Simulation summary

| crystal | space group | theory | theoretical band gap [eV] |
|---|---|---|---|
| cubic CaY₂O₄ | Fd3̄m, cubic | HSE06 | 5.8 |
| orthorhombic K₂NaInSb₂ | Cmce, orthorhombic | G0W0 with spin-orbit coupling | 1.4 |
| tetragonal LiSiBO₄ | I4̄, tetragonal | r2SCAN | 7.4 |
| tetragonal TaVO₄ | I4₁md, tetragonal | HSE06 | 2.8 |